First-principles data

tetragonal Sr2MgCu4Ge3 (P-4m2) was studied in r²SCAN, where its width of the hyperbolic frequency range equals 0.00 eV and its average interband dielectric loss factor ε″ over the 800–2500 nm band equals 27.

orthorhombic Zr4MnGa3 (Pmm2) was studied in r²SCAN, where its average Bader charge of Zr equals 1.28 e, its average Bader charge of Mn equals -0.98 e and its average Bader charge of Ga equals -1.38 e.